Formula & Case & Method & Remark & Result \\
\hline
As on Si's site near the interface of SiO2 on Si0.75Ge0.25(001) strained to Si & 1.2 Å deep in the a-SiO$_2$ layer measured from interface 1, bonded to 4 O & HSE06 & one site in one model & net spin magnetic moment in charge state +1 0.00 μB; shortest bond distance from the As atom, to a neighbouring O, charge state +1 1.744 Å; IAO partial charge on As (charge state +1) 1.36 e \\
Si on C's site near the interface of SiO2 on the polar faces of 4H-SiC (model 3) & 6.4 Å into the 4H-SiC from interface 1, the Si face, (0001), of 4H-SiC against SiO2, at a site bonded to 4 Si & HSE06 & one site in one model & net spin magnetic moment in charge state +1 1 μB; length of the shortest bond formed by the Si atom, with Si, in the +1 charge state 2.172 Å; IAO partial charge on Si (charge state +1) -0.13 e; highest Hirshfeld atomic spin density, on Si, q = +1 0.23 μB \\
an O vacancy with added N near the interface of amorphous SiO2 on amorphous InGaZnO4 & 5.6 Å into the amorphous SiO2 from interface 1 & HSE06 & one site in one model; the passivant doesn't stay bonded at the defect & net spin magnetic moment in charge state +4 1 μB; shortest bond distance from the N atom, to a neighbouring O, charge state +4 1.137 Å; IAO partial charge on N (charge state +4) 0.10 e; highest Hirshfeld atomic spin density, on N, q = +4 0.62 μB \\
V_As defect in the vicinity of the interface between Al$_2$O$_3$ and the In-terminated (001) surface of InAs & 8.2 Å into the InAs from interface 2, the lower cation-terminated (001) face of InAs against Al2O3, at a site bonded to 4 In & HSE06 & one site in one model & net spin magnetic moment in charge state -3 0.00 μB; minimum In–In distance across the vacancy (q = -3) 2.83 Å \\
interstitial H near the interface of amorphous Al2O3 on monolayer MoS2 & 0.4 Å into the monolayer MoS2 from interface 1, bonded to 1 O at charge +1, bonded to 1 S at charge -1 & HSE06+D3(BJ) & one site in one model & net spin magnetic moment in charge state 0 1 μB; shortest bond distance from the H atom, to a neighbouring S, charge state 0 1.379 Å; IAO partial charge on H (charge state 0) 0.13 e; highest Hirshfeld atomic spin density, on Mo, q = 0 0.68 μB \\
near-interface N vacancy in Al$_2$SiO$_5$/GaN(0001) & in GaN, 4.1 Å from interface 1 (GaN (0001), Ga face, against Al$_2$SiO$_5$), 4 Ga neighbours & HSE06 & one site in one model & net spin magnetic moment in charge state -1 0.00 μB; minimum Ga–Ga distance across the vacancy (q = -1) 2.65 Å \\
O vacancy near the interface of HfO$_2$/SiO$_2$ on Si(001) & a-HfO$_2$ region, 0.1 Å from interface 3 (second interface of SiO$_2$ with HfO$_2$), 2-fold Hf, 1-fold Si coordinated & HSE06 & one site in one model & net spin magnetic moment in charge state +1 1 μB; minimum Hf–Hf distance across the vacancy (q = +1) 3.38 Å; highest Hirshfeld atomic spin density, on Si, q = +1 0.57 μB \\
nitrogen substituting for oxygen together with added fluorine near the amorphous HfO$_2$/amorphous In$_2$O$_3$ interface & 0.6 Å deep in a-In$_2$O$_3$, measured from interface 1 & HSE06 & one site in one model; the defect moves or rebonds away from this site; its depth differs with its charge & net spin magnetic moment in charge state +3 1 μB; highest Hirshfeld atomic spin density, on N, q = +3 0.60 μB \\
an N vacancy near the interface of Si3N4 on GaN(1-100) & 3.4 Å into the GaN from interface 2, at a site bonded to 4 Ga & HSE06 & one site in one model & net spin magnetic moment in charge state -1 0.00 μB; minimum Ga–Ga distance across the vacancy (q = -1) 2.66 Å \\
N vacancy near the interface of Al$_{0.5}$Ga$_{0.5}$N strained in-plane to the GaN(0001) lattice & d = 0.9 Å from interface 2 into GaN, (000$\bar{1}$) N-face of GaN abutting Al$_{0.5}$Ga$_{0.5}$N, NN: 1 Al + 3 Ga & HSE06 & one site in one model & net spin magnetic moment in charge state +3 0.00 μB; minimum Ga–Ga distance across the vacancy (q = +3) 3.86 Å \\
an O vacancy near the interface of Al2O3 on Al0.25Ga0.75N(0001) & 3.1 Å into the amorphous Al2O3 from interface 1, the Ga face, (0001), of Al0.25Ga0.75N against Al2O3, at a site bonded to 3 Al & HSE06 & one site in one model & net spin magnetic moment in charge state +1 1 μB; minimum Al–Al distance across the vacancy (q = +1) 3.33 Å; highest Hirshfeld atomic spin density, on Al, q = +1 0.38 μB \\
a Si vacancy near the interface of SiO2 on Si(001) (model 3) & 4.9 Å into the Si from interface 1, at a site bonded to 4 Si & HSE06 & one site in one model & net spin magnetic moment in charge state -2 0.00 μB; minimum Si–Si distance across the vacancy (q = -2) 2.46 Å \\
Ga vacancy near the interface of SiO$_2$ on the polar faces of GaN & 6.0 Å into the GaN from interface 1 (Ga-face (0001) GaN against SiO$_2$), site bonded to 4 N & HSE06 & one site in one model; the defect moves or rebonds away from this site & net spin magnetic moment in charge state +2 1 μB; minimum N–N distance across the vacancy (q = +2) 1.41 Å; highest Hirshfeld atomic spin density, on N, q = +2 0.43 μB \\
interstitially incorporated H close to where an amorphous Al$_2$O$_3$ film meets bixbyite-phase In$_2$O$_3$(001) & 1.3 Å on the In$_2$O$_3$ (bixbyite) side of interface 2, bonded to 1 oxygen at charge +1 but to 1 indium at charge -1 & HSE06 & one site in one model; its depth differs with its charge & net spin magnetic moment in charge state -1 0.00 μB; shortest bond distance from the H atom, to a neighbouring In, charge state -1 1.679 Å; IAO partial charge on H (charge state -1) -0.20 e \\
nitrogen substituting for oxygen together with added hydrogen near the amorphous Al$_2$O$_3$/amorphous InGaZnO$_4$ interface & 0.2 Å deep in a-InGaZnO$_4$, measured from interface 1 & HSE06 & one site in one model; the passivant doesn't stay bonded at the defect & net spin magnetic moment in charge state +3 1 μB; highest Hirshfeld atomic spin density, on N, q = +3 0.62 μB \\
H interstitial near the amorphous HfO$_2$/amorphous SiO$_2$ interface & amorphous SiO$_2$ layer, 3.4 Å away from interface 1, bonded to 1 oxygen when the charge is +1 and to 1 silicon when it is -1 & HSE06 & one site in one model & net spin magnetic moment in charge state +1 0.00 μB; shortest bond distance from the H atom, to a neighbouring O, charge state +1 0.964 Å; IAO partial charge on H (charge state +1) 0.40 e \\
Se on Si's site near the interface of pseudomorphic Si0.75Ge0.25 on Si(001) & 2.1-Å depth into Si$_{0.75}$Ge$_{0.25}$ relative to interface 1, bonded to 4 Si atoms & HSE06 & one site in one model & net spin magnetic moment in charge state 0 0.00 μB; shortest bond distance from the Se atom, to a neighbouring Si, charge state 0 2.517 Å; IAO partial charge on Se (charge state 0) -0.04 e \\
Na interstitial near the amorphous HfO$_2$/amorphous In$_3$GaZn$_2$O$_8$ interface & 0.5 Å into the amorphous In3GaZn2O8 from interface 2, bonded to 5 O + 1 Zn at charge +1 & HSE06 & one site in one model & net spin magnetic moment in charge state +1 0.00 μB; shortest bond distance from the Na atom, to a neighbouring O, charge state +1 2.144 Å; IAO partial charge on Na (charge state +1) 0.76 e \\
an N vacancy near the interface of Si3N4 on the polar faces of Al0.25Ga0.75N & 5.0 Å into the amorphous Si3N4 from interface 1, the metal face, (0001), of Al0.25Ga0.75N against Si3N4, at a site bonded to 3 Si & HSE06 & one site in one model & net spin magnetic moment in charge state 0 1 μB; minimum Si–Si distance across the vacancy (q = 0) 2.29 Å; highest Hirshfeld atomic spin density, on Si, q = 0 0.53 μB \\
near-interface Ga_Hf in an a-HfO$_2$/a-InGa$_3$Zn$_2$O$_8$ stack & 1.7 Å deep in the a-HfO$_2$ layer measured from interface 1, bonded to 5 O & HSE06 & one site in one model & net spin magnetic moment in charge state -1 0.00 μB; shortest bond distance from the Ga atom, to a neighbouring O, charge state -1 1.887 Å; IAO partial charge on Ga (charge state -1) 1.08 e \\
a Ga vacancy near the interface of HfO2 on GaN(0001) & 4.2 Å into the GaN from interface 2, the N face, (000-1), of GaN against HfO2, at a site bonded to 4 N & HSE06 & one site in one model & net spin magnetic moment in charge state 0 3 μB; minimum N–N distance across the vacancy (q = 0) 3.34 Å; highest Hirshfeld atomic spin density, on N, q = 0 0.72 μB \\
H interstitial near the amorphous Al$_2$O$_3$/monolayer WSe$_2$ interface & monolayer WSe$_2$, 0.4 Å from interface 2, O CN = 1 at q = +1, Al CN = 1 at q = -1 & HSE06+D3(BJ) & one site in one model; its depth differs with its charge & net spin magnetic moment in charge state +1 0.00 μB; shortest bond distance from the H atom, to a neighbouring O, charge state +1 0.964 Å; IAO partial charge on H (charge state +1) 0.41 e \\
V_As with 2 H added near the interface of Al$_2$O$_3$ on Ga-terminated GaAs(001) & 1.7 Å below interface 1 on the GaAs side, top Al$_2$O$_3$/cation-terminated GaAs(001) interface & HSE06 & one site in one model; the passivant doesn't stay bonded at the defect; the defect moves or rebonds away from this site; its depth differs with its charge & net spin magnetic moment in charge state +2 1 μB; highest Hirshfeld atomic spin density, on As, q = +2 0.18 μB \\